We ran HSE06 hybrid DFT on the Al3BNP3 (010) surface in Cm, #8 (thickness t = 3.5 Å) and found that its CBM depth below vacuum is 3.26 eV.